- Cu Σ5(310) STGB: PET-MAD (a learned potential) boundary energy 0.946 J/m², excess volume 0.297 Å
- variant 2 of the Ru (31$\bar{4}$0) GB: PET-MAD (a learned potential) boundary energy 1.72 J/m², excess volume 0.285 Å
- second structural variant of the Σ9(221) Mo boundary: PET-MAD (a learned potential) boundary energy 2.09 J/m², excess volume 0.182 Å
- Σ13 coincidence site lattice boundary on the (134) plane in iridium: DFT-r2SCAN boundary energy 1.85 J/m², excess volume 0.339 Å, specific resistance 0.6383 fΩ m²
- Σ5(100) twist grain boundary in rhodium: PET-MAD (a learned potential) boundary energy 1.10 J/m², excess volume 0.268 Å